First-principles data

Formula & Symmetry & Functional & Result \\
\hline
Cs3Ca4F12 & Im-3m & DFT (r2SCAN) & NN Ca–F separation 2.26 Å; NN Cs–F separation 3.09 Å \\
tetragonal silver cadmium indium fluoride (AgCdInF$_6$) & P4$_2$nm & DFT (r2SCAN) & mean Bader effective charge Q$_B$ of Ag 0.81 e; mean Bader effective charge Q$_B$ of Cd 1.54 e; mean Bader effective charge Q$_B$ of In 2.20 e; mean Bader effective charge Q$_B$ of F -0.76 e \\
rhombohedral MoTeSe & R3m & r2SCAN+rVV10 shifted to the HSE06 gap & calculated offset of the absorption onset above the band gap 0.53 eV; direct absorption onset at α = 10 μm⁻¹ 1.72 eV; direct absorption coefficient at 589 nm 22 per μm; ideal solar cell efficiency for a 0.5 μm thick absorber with direct absorption only 17.8 % \\
monoclinic lanthanum nickel arsenide (LaNi$_3$As$_2$) & C2/m & DFT (r2SCAN) & intraband plasma frequency 2.84 eV; v$_F$,rms 2.53 ×10⁵ m/s; interconnect figure of merit ρλ 17.0 ×10⁻¹⁶ Ω m²; lowest free-carrier plasma energy 2.40 eV; ω$_p$,max 3.45 eV; resistivity × MFP along the best axis 11.9 ×10⁻¹⁶ Ω m² \\
orthorhombic Mg-In-Ga compound Mg$_8$In$_3$Ga$_2$ & Cmmm & DFT (r2SCAN) & ε$_1$ at 633 nm -2.3; dielectric loss factor ε″ at 633 nm wavelength 33 \\
Mn5Si2O10 & P21/c & r2SCAN+U & calculated E$_g$ (direct) 1.61 eV \\
orthorhombic Mn-Ni-Zn compound MnNi$_3$Zn$_4$ & Immm & DFT (r2SCAN) & Mn 3d partial density of states at the Fermi level per eV per Mn atom 0.23; Ni 3d partial density of states at the Fermi level per eV per Ni atom 0.34; Zn 3d partial density of states at the Fermi level per eV per Zn atom 0.009 \\
scheelite-type OsRbO4 & - & DFT (r2SCAN) & avg. Bader vol. (Rb) 26.0 Å³; avg. Bader vol. (Os) 13.0 Å³; avg. Bader vol. (O) 18.4 Å³ \\
monoclinic Sn$_2$SiSe$_4$ & P2$_1$/m & r2SCAN with spin–orbit coupling & spin-orbit-induced spin splitting in the valence band 0.00 meV; α (VB spin splitting) 0.00 eV Å; SOC-induced conduction-band spin splitting 0.00 meV; conduction-band spin-splitting coefficient α 0.00 eV Å \\
K3NiOs2O9 & P-3m1 & hybrid DFT (HSE06) & calculated bandgap 0.00 eV \\
Zr2MnZn & P4/mmm & DFT (r2SCAN) & intraband plasma frequency 3.67 eV; v$_F$,rms 3.62 ×10⁵ m/s; interconnect figure of merit ρλ 14.0 ×10⁻¹⁶ Ω m²; lowest free-carrier plasma energy 2.31 eV; ω$_p$,max 4.19 eV; resistivity × MFP along the best axis 10.8 ×10⁻¹⁶ Ω m² \\
monoclinic Ca-Mg-In compound Ca$_2$Mg$_3$In$_2$ & C2/m & DFT (r2SCAN) & worst-axis ρ$_{0λ}$ 43.0 ×10⁻¹⁶ Ω m² \\
monoclinic cesium silver protactinium telluride (Cs$_2$Ag$_2$PaTe$_4$) & C2/m & r2SCAN+rVV10 & conduction-band effective mass at 14° from the c axis 3.5 m_0; electron effective mass along the b axis 4.8 m_0; m$_e$* (14° from a*) 23 m_0 \\
trigonal CdSiTeO$_6$ & P$\bar{3}$1c & DFT (r2SCAN) & electron effective mass in the ab plane 0.32 m_0; c-axis electron effective mass 0.45 m_0 \\
monoclinic Ba$_2$PdP$_2$O$_8$ & C2/m & DFT (r2SCAN) & VB1–VB2 splitting 0.15 eV \\
monoclinic thallium neptunium bromide (TlNpBr$_5$) & C2/c & r2SCAN+U & hull distance 44 meV/atom; crystallographic density D$_x$ 5.06 g/cc \\
C2H10Cl4N2Zn & P212121 & r2SCAN+rVV10 & hull distance 54 meV/atom; atomisation energy per atom 3.57 eV atom⁻¹; crystallographic density D$_x$ 1.95 g/cc \\
RbFe2PdCl8 & C2/m & r2SCAN+U+rVV10 & cell volume per atom 27.1 Å3/atom \\
tetragonal SbF$_5$ & I4/m & r2SCAN+rVV10 & electron effective mass 0.83 m_0 \\
monoclinic Sn$_2$Y$_6$SbSe$_3$ & C2/m & r2SCAN+rVV10 & K$_0$ 67 GPa \\
tetragonal barium platinum gallium antimonide (Ba$_2$Pt$_4$GaSb$_3$) & P$\bar{4}$m2 & DFT (r2SCAN) & formation energy per atom -0.89 eV atom⁻¹ \\
rhombohedral NaSn$_2$P$_3$O$_{12}$ & R$\bar{3}$ & DFT (r2SCAN) & K$_0$ 62 GPa \\
tetragonal ordered MgIn$_{3.75}$Ga$_{0.25}$ & P4/mmm & DFT (r2SCAN) & G-modulus 9.8 GPa; Young's modulus (Y) 27.3 GPa; ν 0.40; crystallographic density D$_x$ 6.45 g/cc; bulk modulus (K) 45.2 GPa; A$_U$ 0.00 \\
orthorhombic Sr-Pd-Zn compound SrPdZn & Pnma & DFT (r2SCAN) & free-carrier plasma energy without interband screening 4.28 eV; lowest principal unscreened plasma frequency 3.85 eV; lowest plasmon energy 6.70 eV; Q$_{LSP}$ (−ε′/ε″) at 633 nm 0.33; solar absorptance α$_s$ (opaque) 39 %; visible transmittance T$_{vis}$ at a film thickness of 10 nm 31 % \\
Ce2NiN2 & I4/mmm & DFT (r2SCAN) & imaginary dielectric function ε$_2$ (interband only) at 3 eV 6.5; imaginary dielectric function ε$_2$ (interband only) at 5 eV 7.1 \\
monoclinic Ti-V-Mo compound TiV$_4$Mo & P2$_1$/m & DFT (r2SCAN) & avg. Bader vol. (Ti) 11.2 Å³; avg. Bader vol. (V) 13.8 Å³; avg. Bader vol. (Mo) 21.1 Å³ \\
monoclinic sodium molybdenum fluoride (Na$_3$MoF$_7$) & Cm & r2SCAN+U & width of the fully spin-polarized energy window below the VBM 2.13 eV; opposite-spin CBM relative to the overall CBM 0.81 eV \\
monoclinic ZnCa$_2$SbP & P2$_1$/m & r2SCAN+rVV10 & formation energy per atom -1.01 eV atom⁻¹ \\
monoclinic thallium manganese uranium selenide (Tl$_2$MnUSe$_4$) & P2/m & r2SCAN+rVV10 & magnitude of the spin contribution to the manganese magnetic moment in the presence of SOC 4.41 μ_B; magnitude of the spin contribution to the uranium magnetic moment in the presence of SOC 1.89 μ_B \\
hexagonal Ca$_3$Be$_6$B$_5$O$_{16}$F & P6$_3$/m & DFT (r2SCAN) & V$_{zz}$ at the Ca nucleus -2.56 ×10²¹ V/m²; EFG asymmetry parameter η at the Ca site 0.06; Ca quadrupolar coupling magnitude 2.52 MHz; highest Ca NQR frequency 0.540 MHz; V$_{zz}$ at the Be nucleus 0.22 ×10²¹ V/m²; EFG asymmetry parameter η at the Be site 0.40 \\
Cd(NO3)(OH) & P21/c & DFT (r2SCAN) & n-type DOS effective mass 1.7 m_0; N$_C$ (300 K) 5.4e+19 per cm³; energy separation between the two lowest conduction bands 0.18 eV; hole effective mass m$_h$* 14 m_0; density-of-states mass m$_d$* for holes 24 m_0; valence-band effective DOS at 300 K 2.9e+21 per cm³ \\
monoclinic cesium potassium chromium fluoride (CsK$_2$CrF$_6$) & P2$_1$/c & r2SCAN+U & number of 2p electrons per fluorine atom in filled states 5.7; mean energy of the filled fluorine 2p states measured from the valence band edge -3.31 eV \\